Q: What does r2SCAN give for an In atom (bonded to 6 O; 3.86 Å from the defect) at an O vacancy holding one H (charge -1; as H on metal; the missing O was bonded to 4 In; nearest metals In at 1.9 Å, In at 1.9 Å, In at 2.2 Å, In at 2.7 Å and In at 3.9 Å) in non-crystalline In–Ga–Zn oxide with [In]:[Ga]:[Zn] = 4:1:1 (remark: not checked against measurements; a learned potential made the glass; it may ionize in a larger cell; metals trap two of the electrons, and in HSE06 such forms are almost never as stable as charge +1; without the cell's charged background, about 0.2 eV higher per unit of positive charge; with the core hole its sign may differ)?
A: The initial-state In 1s binding-energy shift (relative to its element's mean in the defect-free film) is 0.09 eV and the initial-state In 1s binding-energy shift (relative to the same atom without the defect) is -0.02 eV.